| compound | case | method | remark | nuclear quadrupole coupling constant of ¹⁷O [MHz] | spin density integrated over the atom's Voronoi cell [electrons] |
|---|---|---|---|---|---|
| ferroelectric orthorhombic hafnium(IV) oxide | complex formed by lanthanum substituting for hafnium and lanthanum substituting for hafnium, charge -1, spin 1/2, about C1 symmetry, nucleus: O with 3 Hf at 2.07 to 2.14 Å, 2.68 Å from the atom with the most spin | r2SCAN on HSE06 geometries | this charge is never the stable one; the defect's images may have set the spin's place; the electron may be partly the host's own | 0.97 | 0.047 |
| corundum (aluminum(III) oxide) | complex formed by lanthanum substituting for aluminum and an oxygen vacancy, charge +1, spin 1/2, about C1 symmetry, nucleus: O with 4 Al at 1.81 to 1.98 Å, 1.81 Å from the atom with the most spin | r2SCAN on HSE06 geometries | - | 2.32 | 0.025 |